Computed values

Formula & Space group & System & Functional & Remark & Calculated band gap [eV] \\
\hline
Zn3Hg2SeTe4 (11-20) & R3m & t_film = 8.7 Å & HISS & - & 2.13 \\
VMn2As & Fm-3m & - & HSE12 & doubtful & 0.79 \\
Ga3P2As (010) & Cc & t_film = 5.8 Å & HISS & - & 1.29 \\
Cu2GeSeTe2 & Cm & - & DFT-HSE06 & - & 0.00 \\
AgCuNiSn & Ama2 & (010) surface, 13.4 Å film & DFT-HSE06 & - & 0.00 \\
Sc4Ru3Si (scandium ruthenium silicide) & - & slab model of the (110) surface, film thickness ~9 Å, plane indexed on the ordered lattice & DFT-HSE06 & - & 0.00 \\
Ca2FeRu3Si2P2 & C2 & - & DFT-r2SCAN & - & 0.00 \\
ScAuIn intermetallic & P63/mmc & (11-20) surface, t_film = 9.5 Å & HISS & - & 0.00 \\
In4ZnSb4Se & Cm & - & DFT-HSE06 & - & 0.24 \\
HfZr2C3 (hafnium zirconium carbide) & P-3m1 & (10-10) surface, t_film = 5.7 Å & DFT-r2SCAN & - & 0.00 \\
Al2AsSb & Fdd2 & - & DFT-HSE06 & - & 1.86 \\
LaLi2SbO4 & Imma & - & DFT-PBEsol & - & 1.06 \\